When rhombohedral Fe3Ge2 in R-3m is calculated with DFT (r2SCAN), the magnetization M is 0.00 μ_B/atom. Experimentally, Fe1.5Ge (alloy, Ni2In type, P63/mmc) has a saturation moment per atom of 0.84 μB.
When Zr7Ta8VC16 in P-1 is calculated with DFT (r2SCAN), the calculated electronic band gap is 0.00 eV.